DFT results

Calculations on an O atom (bonded to 2 In and 2 Ga; 3.38 Å from the defect) at interstitial H (charge -1; as a hydroxyl; nearest metals Zn at 2.7 Å, In at 2.7 Å, Ga at 3.0 Å, Ga at 3.1 Å and In at 3.2 Å) in low-density amorphous InGaZnO4 (5.24 g/cm³) with r2SCAN meta-GGA (remark: such values missed their lab check; a learned potential made the glass; metals trap two of the electrons, and in HSE06 such forms are almost never as stable as charge +1; includes a lasting rearrangement of the glass) yield a nuclear quadrupole coupling constant C_Q of ¹⁷O of 3.29 MHz and an electric field gradient asymmetry parameter of 0.38.